r2SCAN meta-GGA run on Hf2CaO5 (space group No. 63), -0.75% biaxial strain in the (001) plane finished: longest center-to-vertex distance in the Hf coordination polyhedron = 2.287 Å, (001) out-of-plane strain = 0.640 %
r2SCAN meta-GGA run on Zr5HfN6 (space group No. 12), +0.75% biaxial strain in the (010) plane finished: longest center-to-vertex distance in the Hf coordination polyhedron = 2.261 Å, (010) out-of-plane strain = -0.511 %